{"compound": "Hf2Ag2ZnF14", "space_group": "C2/m", "method": "GGA-PBEsol", "formation energy [eV per atom]": -2.74}
{"compound": "Ba4CoCuSi6", "space_group": "Fmm2", "method": "r2SCAN meta-GGA", "volume [Å³ per atom]": 25.1}
{"compound": "CdMg7S6Se2", "space_group": "P3m1, No. 156", "system": "under biaxial strain of +3% in the (0001) plane, other dimensions fixed", "method": "HSE06+BSE", "refractive index at 589 nm with excitons": 2.314}
{"compound": "Pt2Au3", "space_group": "R-3m, No. 166", "system": "external pressure of 8 GPa", "method": "GGA-PBEsol", "density of states within about 0.2 eV of the Fermi level [states/eV per atom]": 0.434}